Calculated properties

Compound, Case, Theory, Remark, Cl-Hf separation at the saddle point (bond formed in the reaction) [Å], Ti-F separation at the saddle point (bond formed in the reaction) [Å], Ti-Cl separation at the saddle point (bond broken in the reaction) [Å], Lower limit of the imaginary vibrational frequency at the transition state [cm⁻¹]
HfF₄(100), "ligand transfer F* + TiCl4 → Cl* + TiFCl3, which hands Cl to a top Hf atom (originally bonded to 6 F; already with 2 Cl in place of as many F), cell area 1.52 nm²", r2SCAN+rVV10, other bonds change too; the saddle may be that of another motion, 2.38, 2.00, 3.76, 26